First-principles data

PET-OMat-S (machine-learned potential) run on Fe6CoPd3Ni2 (space group P4mm) finished: B0 = 107 GPa
PBEsol run on Ag2Al2SSe3 (space group C2, #5) finished: B0 = 51 GPa
Stillinger-Weber (force field) run on Cd3HgSe4 (space group Amm2, #38) finished: B0 = 53 GPa
PET-OMAD-S (machine-learned potential) run on Mg3Y3CuSi2 (space group P-62m) finished: B0 = 67 GPa
PBEsol run on BaLaO2I (space group I4mm) finished: B0 = 38 GPa
PBEsol run on CsUO3Br (space group P21/m, #11) finished: B0 = 24 GPa
PET-OMat-S+D3(BJ) (machine-learned potential) run on Cu2SnCl6 (space group R-3, #148) finished: B0 = 21 GPa
MACE-MPA-0 (machine-learned potential) run on MgNi2Te3 (space group P6322, #182) finished: B0 = 68 GPa
PET-MAD-S 1.6 (machine-learned potential) run on Sr3LaAg2Zn2 (space group Cm) finished: B0 = 33 GPa
optPBE-vdW run on BaHBrCl (space group Pm) finished: B0 = 28 GPa
SevenNet-l3i5 (machine-learned potential) run on IrCoNiAl3 (space group Amm2, #38) finished: B0 = 191 GPa
WC run on K2PdH6 (space group Fm-3m, #225) finished: B0 = 17 GPa
PBEsol run on Ta5Ru6Ni (space group Immm, #71) finished: B0 = 266 GPa
r2SCAN run on MgYAgAu (space group I4/mmm) finished: B0 = 78 GPa
PBEsol run on wurtz-stannite Ag2CdSiS4 finished: B0 = 66 GPa
PET-OMat-S (machine-learned potential) run on Pd6Au5In (space group Immm, #71) finished: B0 = 142 GPa